DFT results

According to MS-PBEl, PbMgSe2 (space group R3m) has a calculated minimum direct energy gap of 2.216 eV.
According to HSE06, tetragonal Co2HfSi2 (space group #139) (+0.75% (100) biaxial strain) has a calculated band gap of 0.00 eV.